Simulation summary

When cobalt copper silicide (CoCuSi₄) (P4/mmm, No. 123) is calculated with PBEsol, the volume is 13.3 Å³ per atom.

We ran optB86b-vdW on GaGeSe (R3̄m, No. 166) and found that its volume is 24.6 Å³ per atom.

When indium monotelluride (R3̄m, No. 166) is calculated with r²SCAN, the formation energy is -0.48 eV per atom. As measured, InTe (I4/mcm) has a formation enthalpy of -0.373 eV/atom (298 K).

When SrPd3B2 (P6/mmm) is calculated with r²SCAN, the volume is 14.4 Å³ per atom.

We ran r²SCAN on Li2HgPd2O4 (C2/m) and found that its density is 7.11 g/cm³, its energy above competing phases is 91 meV/atom and its cohesive energy is 3.59 eV/atom.

When anti-ReO3 copper(I) nitride is calculated with r²SCAN, the magnetic moment is 0.00 μB per atom.

When indium chromium oxide (In₃Cr₅O₁₂) (I2₁3, No. 199) is calculated with r2SCAN+U, the holes' least distance to the next band, among the states near their edge is 0.00 eV, the hole mass in the lightest direction is 24.35 mₑ, the hole mass in the heaviest direction is 24.35 mₑ, the holes' distance to the next band at their edge is 0.04 eV, the distance from the electrons' edge to the other spin's is 0.16 eV and the distance from the holes' edge to the other spin's is 1.16 eV.

We ran r²SCAN on Li₂SO₄·H₂O (P1, No. 1) and found that its formation energy is -1.73 eV per atom. In experiments on Li2SO4(H2O) (P21), the formation enthalpy is -414.2 kcal/mol, or -1.7961 eV/atom (298 K).

When SnCd₂SiP₄ (I4̄, No. 82) is calculated with r2SCAN+rVV10, the calculated Kane energy of the transition across the least direct gap is 3.86 eV and the calculated height of the onset of absorption above the band gap is 0.11 eV.

When GST (P3m1, No. 156) is calculated with r2SCAN+D4, the magnetic moment is 0.00 μB per atom.

When LiCsTeO₃ (R3m, No. 160) is calculated with BEEF-vdW, the calculated band gap is 3.86 eV.

We ran r2SCAN+rVV10 on Y₃CI₄ (C2/m, No. 12) and found that its highest plasma frequency is 2.74 eV and its ratio of the highest to the middle plasma frequency is 4.2.